According to HISS, the vacancy-Mg pair (Va_O–Mg_Si) in low quartz (SiO₂) (spin magnetic moments of 0 and 1 μB in charge states 0 and -1, respectively, metastable in charge state 0) (remark: it has rearranged away from the named sites; such values missed their lab check) has a relaxation energy (charge 0, from the geometry of charge -1) of 2.57 eV and a relaxation energy (charge -1, from the geometry of charge 0) of 3.13 eV.
At the HSE06-D3(BJ)//r2SCAN+rVV10 level, the etch step (*Ge)2GeF2 + H2O(g) → (*Ge)GeF2(OH) + *GeH (H2O breaking the Ge-Ge back bond; once the site has reacted with 1 F2) on Ge(111) with a monolayer of F (one on each outermost Ge atom) (simulation box with 1.25 nm² in-plane area) (remark: r2SCAN+rVV10 missed its lab check on barriers; an adsorbed atom starts beneath the surface) shows an activation barrier (from the adsorbed state) of 1.29 eV, a transition-state energy (relative to the separated reactants) of 0.81 eV and a reverse barrier of 0.52 eV.
According to r2SCAN+rVV10, the reaction O-GaMe2* + H2O → O-GaMe(OH)* + CH4 (co-reactant's ligand exchange; following O-H* + GaMe3 → O-GaMe2* + CH4; the grafted Ga is bonded to one O and one OH of the surface) on hydroxylated α-Al₂O₃(0001) with 15.3 bridging OH per nm² (simulation box cross-sectional area: 1.37 nm2) (remark: includes a rearrangement of the surface) has a zero-point correction to the adsorption energy before reaction of 0.10 eV.
According to r2SCAN+rVV10, a C atom (bonded to O and Co) of intact adsorbed CoCp(CO)2 on bare NiSi(010), in the setting Pnma, whose b is the shortest axis (coverage 0.89 per nm²) (remark: the thin slab distorts; the surface is metastable, as it has a lower form; partly dissociated, with a bond stretched by over 18%) has a bond length C-O of 1.15 Å, a bond length C-Co of 1.72 Å and a height above the adsorbate-free surface's top heavy atom of 2.3 Å.
According to optB88-vdW//rev-vdW-DF2, the reaction Co(acac)2(g) + CH3CH(CH3)OH(g) → Co(s) + CH3C(CH3)O(g) + 4 C2H4(g) + 2 CO2(g) (acac: acetylacetonate) (remark: this method missed its lab check, putting depositions too far uphill) has an electronic reaction energy of 2.74 eV, a reaction free energy with each gas at 1 bar (200 °C) of -1.46 eV, a reaction free energy with each gas at 1 bar (300 °C) of -2.25 eV and a reaction free energy with each gas at 1 bar (400 °C) of -3.03 eV.
At the r2SCAN on HSE06 geometries level, the Zn-Sn pair (Zn_Ga–Sn_Ga) in β-Ga₂O₃ (charge +1, spin 1/2, on the Ga site with 4 O at a mean 1.84 Å and the Ga site with 6 O at a mean 2.00 Å, about Cs symmetry, nucleus: Ga with 6 O at 1.88 to 2.10 Å, 4.36 Å from the atom with the most spin, mean of 2 alike) (remark: the sign means little, as η is near 1) shows a quadrupole coupling eQVzz/h of ⁶⁹Ga of 16.0 MHz.
According to HSE06-D3(BJ)//r2SCAN+rVV10, the ligand transfer F* + AlCl(CH3)2 → CH3* + AlFCl(CH3), which hands CH3 to a top Hf atom (originally bonded to 5 F and 3 O; already with 1 CH3 in place of as many F) on fluorinated (1̄11) surface of monoclinic HfO₂ with 18.3 F atoms per nm² (periodic surface cell, 1.31 nm² in area) (remark: r2SCAN+rVV10 missed its lab check on barriers; a higher saddle may lie on the way; a lower path may exist; a surface atom is also pulled from its site; the barrier may be largely the molecule's release from another site; the starting surface has a lower form; the surface is metastable, as it has a lower form) has a transition-state energy (relative to the separated reactants) of -0.26 eV.
According to HISS, substitutional N on the O site near the interface of SiO₂ on the polar faces of Al₀.₂₅Ga₀.₇₅N (2.2 Å into the amorphous SiO2 from interface 1, the metal face, (0001), of Al0.25Ga0.75N against SiO2, at a site bonded to 2 Si, Fermi level at the VBM of Al0.25Ga0.75N, against N2 molecules and O2 molecules) (remark: one site in one model; includes a wider rearrangement of the stack; not checked against measurements) has a formation energy (charge +2) of 2.42 eV, a formation energy (charge -1) of 7.30 eV and a formation energy (charge -2) of 12.89 eV.